Calculated properties

According to GAM, MnCoAl$_{2}$ (space group Fm$\bar{3}$m) has a near-Fermi-level density of states (DOS, window half-width ≈ 0.4 eV) of 0.635 states/eV per atom, a spin polarization around the Fermi energy of -42.03 % and a maximum site-projected spin moment of 3.493 μ_B.

At the r2SCAN level, a silver atom occupying a copper lattice site (Ag$_\text{Cu}$) (next to 3 Cu and 9 Pt) in Pt$_{2}$Cu (space group P3m1) (1 in every 12 substituted) shows a near-Fermi-level density of states (DOS, window half-width ≈ 0.4 eV) of 0.769 states/eV per atom.

According to HSE06, SrCu4As2 (space group P42/mnm) has a near-Fermi-level density of states (DOS, window half-width ≈ 0.4 eV) of 0.151 states/eV per atom.

At the PBEsol level, rock-salt CdO shows a near-Fermi-level density of states (DOS, window half-width ≈ 0.4 eV) of 0.299 states/eV per atom.

At the PBEsol level, SrZnGa (space group P6$_{3}$/mmc) shows a near-Fermi-level density of states (DOS, window half-width ≈ 0.4 eV) of 0.635 states/eV per atom.

At the rMS-RPBEl level, K substituting for W in WAlO4 (space group Cmmm) (1 in 4) shows a near-Fermi-level density of states (DOS, window half-width ≈ 0.4 eV) of 0.067 states/eV per atom.

According to HISS, O substituting for C (next to 3 Al and 3 Ti) in Al4Ti3C6 (space group R-3m) (16.7% O) (remark: doubtful: the average over energy may be far from the value at the Fermi level itself, and can even change the other way) has a near-Fermi-level density of states (DOS, window half-width ≈ 0.4 eV) of 0.126 states/eV per atom.

According to r2SCAN, a neutral titanium vacancy (V$_\text{Ti}$) (site 3 of 3) in Ti$_{7}$TaC$_{4}$ (space group R3m) (24-site supercell) has a near-Fermi-level density of states (DOS, window half-width ≈ 0.4 eV) of 0.555 states/eV per atom.